First-principles data

| Compound | Case | Theory | Remark | Desorption energy of the volatile etch product [eV] |
|---|---|---|---|---|
| fluorinated wurtzite ZnO(10-10), with 11.9 F per nm² | reaction ZnBr* + F* → Zn vacancy + ZnFBr(g) at a top Zn atom (originally bonded to 4 F and 1 O), 1.34 nm² cell | RPBE//r2SCAN+rVV10 | not checked against measurements; the surface is metastable, as it has a lower form | 1.10 |
| α-AlF$_{3}$(01$\bar{1}$2) at the pentacoordinated surface site | reaction Al(CH3)* + 2 F* → Al vacancy + AlF2(CH3)(g) at a top Al atom (originally bonded to 5 F), 1.92 nm² supercell | RPBE//r2SCAN+rVV10 | not checked against measurements; a state may be metastable | 2.03 |
| chlorine-terminated m-HfO$_{2}$($\bar{1}$11) with a Cl surface density of 9.2 nm⁻² | reaction Hf(acac)4* → Hf vacancy + Hf(acac)4(g) at a top Hf atom (originally bonded to 4 O and 3 Cl), 1.31 nm² supercell | ωB97M-V//r2SCAN+rVV10 | not checked against measurements; a state may be metastable; crowded by its periodic images; includes the strain of a crowded layer; may include a rearrangement of the surface | 2.04 |
| bare monoclinic ZrO2(-111) | reaction Zr(acac)4* + 4 H* (on O) → Zr vacancy holding 4 H + Zr(acac)4(g) at a top Zr atom (originally bonded to 6 O), 1.33 nm² cell | HSE06-D3(BJ)//r2SCAN+rVV10 | not checked against measurements; a state may be metastable; crowded by its periodic images | 4.36 |
| fluorinated α-Al2O3(0001), with 10.2 F per nm² | reaction AlBr3* → Al vacancy + AlBr3(g) at a top Al atom (originally bonded to 3 F and 3 O), in a rebuilt form of the surface, 1.37 nm² cell | ωB97M-V//r2SCAN+rVV10 | not checked against measurements; a state may be metastable; the starting site has a lower form; the surface has many rebuilt forms, and lower ones may exist | 4.29 |
| fluorinated bixbyite In$_{2}$O$_{3}$(111) with 3.4 F/nm² | reaction InI2* + F* → In vacancy + InFI2(g) at a top In atom (originally bonded to 3 O and 3 F), 1.78 nm² supercell | r2SCAN+rVV10 | not checked against measurements; a state may be metastable | 5.64 |
| (111) surface of iridium with one adatom | reaction IrCl2(CO)2* → IrCl2(CO)2(g) at the added Ir atom (originally bonded to 3 Ir), 1.59 nm² supercell | RPBE//r2SCAN+rVV10 | not checked against measurements; a state may be metastable; a structure isn't fully relaxed | 2.17 |
| BaF2(111) | reaction BaI* + F* → Ba vacancy + BaFI(g) at a top Ba atom (originally bonded to 7 F), 1.48 nm² cell | RPBE//r2SCAN+rVV10 | not checked against measurements | 4.06 |
| amorphous HfF4 | reaction Hf(CH3)4* → Hf vacancy + Hf(CH3)4(g) at a top Hf atom (originally bonded to 6 F), 1.39 nm² cell | rev-vdW-DF2//r2SCAN+rVV10 | not checked against measurements; one site of one small amorphous model | 1.30 |
| GaF$_{3}$(01$\bar{1}$2) surface at its five-coordinated site | reaction Ga(acac)* + 2 F* → Ga vacancy + GaF2(acac)(g) at a top Ga atom (originally bonded to 5 F), 2.01 nm² supercell | RPBE//r2SCAN+rVV10 | not checked against measurements | 1.72 |
| beta-ZrF$_{4}$ (100) | reaction ZrH* + 3 F* → Zr vacancy + ZrHF3(g) at a top Zr atom (originally bonded to 6 F), 1.54 nm² supercell | ωB97M-V//r2SCAN+rVV10 | not checked against measurements | 3.30 |
| LaF3(0001) | reaction La(en)* + 3 F* → La vacancy + LaF3(en)(g) (en = ethylenediamine) at a top La atom (originally bonded to 9 F), 1.33 nm² cell | HSE06-D3(BJ)//r2SCAN+rVV10 | not checked against measurements | 5.93 |
| ScF$_{3}$(100) surface at its five-coordinated site | reaction Sc(Me2amd)3* → Sc vacancy + Sc(Me2amd)3(g) (Me2amd = N,N'-dimethylacetamidinate) at a top Sc atom (originally bonded to 5 F), 1.62 nm² supercell | HSE06-D3(BJ)//r2SCAN+rVV10 | not checked against measurements; a state may be metastable; includes a rearrangement of the surface; the vacancy's form may be peculiar to r2SCAN+rVV10 | 4.33 |
| amorphous AlOF model | reaction Al(CH3)* + 2 F* → Al vacancy + AlF2(CH3)(g) at a top Al atom (originally bonded to 4 F and 2 O), with surface reconstruction, 1.39 nm² surface cell | rev-vdW-DF2//r2SCAN+rVV10 | not checked against measurements; one site of one small amorphous model | 4.24 |
| fluorinated β-Ga$_{2}$O$_{3}$(010) with 11.6 F/nm² | reaction Ga(OCH3)2* + F* → Ga vacancy + GaF(OCH3)2(g) at a top Ga atom (originally bonded to 3 F and 2 O), 1.37 nm² supercell | RPBE//r2SCAN+rVV10 | not checked against measurements; the surface is metastable, as it has a lower form | 2.49 |
| HfF$_{4}$(100) plus one HfF$_{4}$ unit | reaction Hf(NH3)2* + 4 F* → HfF4(NH3)2(g) at the added Hf atom (originally bonded to 6 F), 1.52 nm² supercell | HSE06-D3(BJ)//r2SCAN+rVV10 | not checked against measurements | 2.92 |
| MnCl$_{2}$(10$\bar{1}$4) facet | reaction Mn* + 2 Cl* → Mn vacancy + MnCl2(g) at a top Mn atom (originally bonded to 5 Cl), 1.58 nm² supercell | ωB97M-V//r2SCAN+rVV10 | not checked against measurements | 3.09 |
| bare hexagonal La2O3(0001) | reaction La(HCOO)3* + 3 H* (on O) → La vacancy holding 3 H + La(HCOO)3(g) at a top La atom (originally bonded to 6 O), 1.20 nm² cell | rev-vdW-DF2//r2SCAN+rVV10 | not checked against measurements | 4.24 |
| NiCl$_{2}$(10$\bar{1}$4) facet | reaction Ni(CO)2* + 2 Cl* → Ni vacancy + NiCl2(CO)2(g) at a top Ni atom (originally bonded to 5 Cl), 1.44 nm² supercell | rev-vdW-DF2//r2SCAN+rVV10 | not checked against measurements | 1.14 |
| MgCl2(10-14) | reaction Mg(THF)2* + 2 Cl* → Mg vacancy + MgCl2(THF)2(g) at a top Mg atom (originally bonded to 5 Cl), 1.56 nm² cell | rev-vdW-DF2//r2SCAN+rVV10 | not checked against measurements; a state may be metastable | 2.23 |
| bare anatase TiO$_{2}$(101) surface | reaction Ti(acac)4* + 4 H* (on O) → Ti vacancy holding 4 H + Ti(acac)4(g) at a top Ti atom (originally bonded to 5 O), 1.55 nm² supercell | r2SCAN+rVV10 | not checked against measurements; crowded by its periodic images | 3.37 |
| MgO (100) surface, no adsorbates | reaction MgCl2(TMEDA)* + 2 H* (on O) → Mg vacancy holding 2 H + MgCl2(TMEDA)(g) (TMEDA = tetramethylethylenediamine) at a top Mg atom (originally bonded to 5 O), 1.41 nm² supercell | r2SCAN+rVV10 | not checked against measurements; a state may be metastable | 2.04 |